| Crystal | Case | Functional | Shortest distance from the molecule's C to the surface's Ru [Å] | Height of the precursor's Hf above the undisturbed layer's top heavy atom [Å] | Net Bader charge of the adsorbed molecule [e] |
|---|---|---|---|---|---|
| bare Ru(0001) surface | (cyclopentadienyl)tris(dimethylamido)hafnium adsorbed on a full inhibitor layer of pyridine (bound by pyridine → pyridine*; 2.5 per nm²), less one molecule per cell,, lateral cell area: 1.57 nm² | r2SCAN+rVV10 | 2.18 | 2.1 | -0.33 |